Computed values

YMn2Si2 (I4/mmm) / DFT-PBEsol / theoretical density 5.599 g cm⁻³ / ⟨dNN⟩ 2.465 angstrom / a-axis lattice constant 3.845 angstrom / unit cell dimension c 10.23 angstrom / mean bond length between the Y site and its 16 nearest neighbours 3.092 angstrom; vs lab value: density 5.18 g/cm³ (ThCr2Si2 type, powder, 293 K, from lattice constants, neutron diffraction), a = 3.943, c = 10.51 Å (ThCr2Si2 type, powder, 293 K, neutron diffraction)
orthorhombic Nb2O5 (Cmcm) / PBE+D3(BJ) / theoretical density 4.475 g cm⁻³ / ⟨dNN⟩ 1.873 angstrom / a-axis lattice constant 3.808 angstrom / b-axis length 9.938 angstrom / unit cell dimension c 10.43 angstrom / mean bond length between the Nb site and its 5 nearest neighbours 1.968 angstrom; vs lab value: Nb2O5 (phase not stated): density 4.47 g/cm³ (given as specific gravity)
rhombohedral ordered HgSe0.2Te0.8 (R3m) / DFT-PBEsol / theoretical density 7.899 g cm⁻³ / ⟨dNN⟩ 2.772 angstrom / a-axis lattice constant 4.561 angstrom / unit cell dimension c 55.74 angstrom / mean bond length between the Hg site and its 4 nearest neighbours 2.792 angstrom
monoclinic GaInN4Y2 (Pm) / DFT-r2SCAN / theoretical density 5.503 g cm⁻³ / ⟨dNN⟩ 2.087 angstrom / a-axis lattice constant 5.504 angstrom / b-axis length 3.635 angstrom / unit cell dimension c 6.311 angstrom / lattice angle β of the conventional cell 90.02 deg
trigonal AsBrHg2 (P3m1) / DFT-PBE / theoretical density 6.771 g cm⁻³ / ⟨dNN⟩ 2.695 angstrom / a-axis lattice constant 4.562 angstrom / unit cell dimension c 7.565 angstrom / mean bond length between the Br site and its 4 nearest neighbours 3.097 angstrom
rhombohedral B4GaN5 (R3m) / DFT-r2SCAN / theoretical density 4.389 g cm⁻³ / ⟨dNN⟩ 1.569 angstrom / a-axis lattice constant 2.684 angstrom / unit cell dimension c 33.28 angstrom / mean bond length between the Ga site and its 4 nearest neighbours 1.837 angstrom
rhombohedral BiGeSbTe4 (R3m) / rev-vdW-DF2 / theoretical density 6.795 g cm⁻³ / ⟨dNN⟩ 3.011 angstrom / a-axis lattice constant 4.314 angstrom / unit cell dimension c 41.56 angstrom / mean first-shell distance at the Te site 3.111 angstrom
trigonal CTiW (P3m1) / DFT-PBE / theoretical density 10.68 g cm⁻³ / ⟨dNN⟩ 2.122 angstrom / a-axis lattice constant 3.008 angstrom / unit cell dimension c 4.833 angstrom / mean bond length between the Ti site and its 3 nearest neighbours 2.117 angstrom